- Pd(001) on HfGeO4(001) (scheelite structure): r2SCAN+rVV10 with HSE06 band edges n-SBH 2.33 eV
- film of W₃Sr on a-Al₂O₃: r2SCAN with HSE06 band edges (remark: a learned potential made the glass; doubtful) p-SBH 4.957 eV
- Cu solute in Al at 600 K: r2SCAN free energy change per solute atom on segregation from the bulk to grain boundaries -0.311 eV, segregation energy at the most favorable site -0.585 eV, solute misfit volume -5.440 Å³
- PbCl₂(001) covered by SrZnF₄(112): r2SCAN+rVV10 with HSE06 band edges Ev(SrZnF₄) - Ev(PbCl₂) -2.58 eV
- R-3m YOF(01-12) on P-6m2 WN(0001): r2SCAN+rVV10 (remark: an idealized interface; this method failed its lab check) inverse interface capacitance 1/Ci (ions frozen) -1.1 m²/F, clamped-ion EOT penalty -0.4 Å
- interface of Ba₀.₅Sr₀.₅TiO₃ with Ba₀.₅Ca₀.₅Hf₀.₇₅Ge₀.₂₅O₃ on SrHf₀.₂₅Ti₀.₇₅O₃(001): a dielectric-dependent hybrid + spin-orbit coupling Ev(Ba₀.₅Sr₀.₅TiO₃) - Ev(Ba₀.₅Ca₀.₅Hf₀.₇₅Ge₀.₂₅O₃) 0.599 eV, calculated band gap of Ba₀.₅Sr₀.₅TiO₃ 3.285 eV, calculated band gap of Ba₀.₅Ca₀.₅Hf₀.₇₅Ge₀.₂₅O₃ 6.226 eV
- CsICl₂(10-11) covered by BAs(110): r2SCAN+rVV10 with HSE06 band edges Ev(BAs) - Ev(CsICl₂) 2.00 eV, Ec(BAs) - Ec(CsICl₂) 0.55 eV
- B substituting for Si at the TiN(111)/Si(111) interface, 0.65×10¹⁴ per cm²: r2SCAN (remark: the reference site may not be converged; an idealized interface; this method failed its lab check) interface segregation energy E_seg with respect to bulk Si -1.58 eV